{"compound": "pyrochlore Gd₂Hf₂O₇", "method": "r²SCAN", "crystal density [g/cm³]": 8.91, "signed distance to the hull of all other phases (positive above) [meV per atom]": -2, "cohesion energy [eV/atom]": 7.51}
{"compound": "hexagonal KZr₃O₂N₂", "space_group": "P6₃/mmc", "system": "(0001)-oriented surface", "method": "r²SCAN", "workfunction [eV]": 2.81}